According to r²SCAN, an O atom (bonded to 3 Ga at 1.88 to 1.93 Å) in amorphous InGaZnO4 of low density (5.53 g/cm³) (defect-free, quenched sample 7) (remark: such values missed their lab check; a learned potential made the glass) has a ¹⁷O quadrupolar coupling constant C_Q of 5.12 MHz and a η$_Q$ of 0.60.